BiHg2I2 [P-1, No. 2] by r2SCAN+rVV10 => electric field gradient (EFG) V_zz at bismuth nuclei -37.0 ×10²¹ V/m², asymmetry parameter of the electric field gradient at Bi 0.46, magnitude of C_Q(Bi) 377 MHz, position of the highest-frequency peak in the bismuth NQR spectrum 61.8 MHz